{"compound": "La6N2Se3S", "space_group": "C2/m, No. 12", "method": "r²SCAN", "heat of formation [eV atom⁻¹]": -2.02}
{"compound": "Ir6WTa", "space_group": "P-6m2, No. 187", "method": "r²SCAN", "heat of formation [eV atom⁻¹]": -0.56}
{"compound": "Au5PdSc6", "space_group": "Cmmm, No. 65", "method": "r²SCAN", "heat of formation [eV atom⁻¹]": -0.86}
{"compound": "MnPuO6H2", "space_group": "Cm, No. 8", "method": "r²SCAN", "heat of formation [eV atom⁻¹]": -1.87}
{"compound": "C8H16CuN8Pt", "space_group": "P-1", "method": "r2SCAN+rVV10", "heat of formation [eV atom⁻¹]": -0.10}
{"compound": "UBa4N4", "space_group": "C2/m, No. 12", "method": "r2SCAN+rVV10", "heat of formation [eV atom⁻¹]": -1.08}
{"compound": "Nb6HI11", "space_group": "Pccn, No. 56", "method": "r2SCAN+rVV10", "heat of formation [eV atom⁻¹]": -0.61}
{"compound": "BiAm3", "space_group": "P63/mmc, No. 194", "method": "r2SCAN+rVV10", "heat of formation [eV atom⁻¹]": -0.57}
{"compound": "RhCaSr", "space_group": "Pmma, No. 51", "method": "r²SCAN", "heat of formation [eV atom⁻¹]": -0.24}
{"compound": "Al3Co", "space_group": "C2/m, No. 12", "method": "r²SCAN", "heat of formation [eV atom⁻¹]": -0.36, "expt.": "Al3Co (phase not stated): formation enthalpy = -36.4 kcal/mol (298 K)"}
{"compound": "SrZn2AlGe", "space_group": "Imm2", "method": "r²SCAN", "heat of formation [eV atom⁻¹]": -0.41}
{"compound": "SnCs2Se4", "space_group": "C2/m, No. 12", "method": "r2SCAN+rVV10", "heat of formation [eV atom⁻¹]": -0.95}